First-principles data

According to DFT (PBEsol), a neutral B interstitial in NbPt3 (I4/mmm) (36-atom cell) has a DOS within ~0.4 eV of E_F of 0.562 states/eV per atom. At the DFT (r2SCAN) level, GaMg5Sn (P4/mmm) shows a DOS within ~0.4 eV of E_F of 0.269 states/eV per atom. At the r2SCAN+rVV10 level, the F6MnNi (11-20) surface (R-3) (4.9-Å-thick slab) (remark: doubtful: it includes the strain energy of another functional's geometry) shows a surface energy γ of 1.22 J/m2. At the DFT (LDA) level, a film, in (0001) orientation, of Al (film thickness ~14 Å) shows a calculated E_gap of 0.00 eV. At the HISS level, the BiCa2CdSb (100) surface (Cmc21) (4.7-Å-thick slab) (remark: doubtful: it includes the strain energy of another functional's geometry) shows a surface energy γ of 0.73 J/m2. According to DFT (r2SCAN), Re(Zn) in sphalerite (SZn) (dopant: Re, 6.25%) has an a of 5.388 angstrom, a ⟨d_NN⟩ (dopant site, 4-fold coordination) of 2.312 angstrom and a relative change in volume per atom of 0.076 %. According to hybrid DFT (HSE06), AgAl6Ca (P4/mmm) has a DOS within ~0.4 eV of E_F of 0.210 states/eV per atom. According to DFT (PBEsol), InMgPt2 (I4/mmm) has a stiffness matrix element C13 of 135.6 GPa, a stiffness matrix element C33 of 218.8 GPa, a stiffness matrix element C44 of 78.39 GPa, a Poisson's ratio (Voigt–Reuss–Hill average) of 0.325, a v_L (polycrystal) of 4.223 km/s and an aggregate shear-wave velocity V_S of 2.149 km/s. According to WC, O(i)^{0} in Ba3O6Sb (R-3) (supercell of 30 atoms) has a DOS within ~0.4 eV of E_F of 0.543 states/eV per atom. At the hybrid DFT (HSE06) level, Ag3Ca2Y4 (Amm2) (remark: doubtful: it includes the strain energy of another functional's geometry) shows a ΔE_mix vs. P-62m Ca2Ag and P-62m Y2Ag of 71.04 meV/atom. At the HSE12s+SOC level, the LuPPt (11-20) surface (P-6m2) (6.1-Å-thick slab) (remark: doubtful: it includes the strain energy of another functional's geometry) shows a surface energy γ of 1.57 J/m2. According to DFT (PBEsol), the CrIr5 (110) surface (Amm2) (4.6-Å-thick slab) (remark: doubtful) has a surface energy γ of 3.24 J/m2. According to DFT (PBEsol), the BaGe2Mg2Zn2 (11-20) surface (R-3m) (11.2-Å-thick slab) has a surface energy γ of 0.61 J/m2. At the MACE-MPA-0 (machine-learned potential) level, SbScY (P4/nmm) shows a formation energy of -0.88 eV atom⁻¹. At the AM05 level, Ta(Ge) in argutite (GeO2) (on 1 of 16 sublattice sites) (remark: doubtful: it includes the strain energy of another functional's geometry) shows an energy of substitution of -1.85 eV. At the DFT (r2SCAN) level, BaBiHMg (P4/nmm) shows a hole effective mass m_h* harmonically averaged over directions of 0.300 m₀. According to DFT (LDA), the GeLa3S2 (001) surface (Immm) (18.8-Å-thick slab) has a DOS within ~0.2 eV of E_F of 0.384 states/eV per atom. According to DFT (PBEsol), the AgCaLaY (110) surface (P4mm) (7.7-Å-thick slab) has a work function Φ of 2.97 eV. According to DFT (r2SCAN), Pb(Ga) in AuGaZr (Pnma) (on 1 of 8 sublattice sites) has an a of 6.803 angstrom, a unit-cell edge length b of 4.122 angstrom, a unit-cell edge length c of 7.938 angstrom, a ⟨d_NN⟩ (dopant site, 9-fold coordination) of 2.908 angstrom and a relative change in volume per atom of 2.922 %. According to DFT (PBEsol), Vac(F)^{0} in FH5Rb2Si (I4mm) (36 atoms per supercell, pure elements as reference) has a formation enthalpy of 5.80 eV. According to DFT (r2SCAN), the BBaF5 (100) surface (Pmn21) (7.4-Å-thick slab) has a surface energy γ of 0.45 J/m2. According to DFT (PBEsol), a film, in (10-10) orientation, of InNSc2 (thickness ≈ 14 Å, indices referred to the ordered cell, Ga substituted for the outermost In) has a calculated E_gap of 0.00 eV. At the DFT (r2SCAN) level, Vac(N)^{0} (next to 3 Al, 2 Sc and 1 Y) in Al2N4ScY (C2/m) (supercell of 32 atoms) shows a mean radial displacement of the defect's first coordination shell (positive outward) of 0.083 angstrom and a largest host-atom relaxation distance of 0.238 angstrom. At the r2SCAN+SOC level, Re(V) in A15-type GeV3 (on 1 of 24 sublattice sites) shows an energy of substitution of -0.29 eV. At the GAM level, the I5K3Na2 (010) surface (Immm) (3.4-Å-thick slab) shows a valence band maximum below the vacuum level of 5.52 eV. According to optB86b-vdW, the MoTaW2 (010) surface (Imm2) (11.2-Å-thick slab) (remark: doubtful: it includes the strain energy of another functional's geometry) has a surface energy γ of 3.37 J/m2. At the vdW-DF3-opt1 level, the AlCuPt (110) surface (F-43m) (4.1-Å-thick slab) shows a work function Φ of 4.84 eV. According to hybrid DFT (HSE06), the Ca2Mg4Zn (0001) surface (R-3m) (22.2-Å-thick slab) has a calculated E_gap of 0.00 eV. At the PET-OMAD-S (machine-learned potential) level, BeP2Sr2 (Cmc21) (remark: without LO-TO splitting) shows a top zone-centre optical mode of 565 cm⁻¹. According to HSE12, Bi(Te) in Pb4Se3Te (P4/mmm) (on 1 of 4 sublattice sites) (remark: doubtful) has a total spin moment m_s of the cell of 0.000 μ_B and a maximum local spin moment of 0.000 μ_B. According to hybrid DFT (HSE06), Ti(Nb) in a sheet of AsNbSe5 (on 1 of 4 sublattice sites) (remark: doubtful) has a work function Φ of 4.84 eV. According to DFT (PBEsol), the Bi2Fe (101) surface (I4/mcm) (8.7-Å-thick slab) has a magnetic moment of 0.77 μB/atom.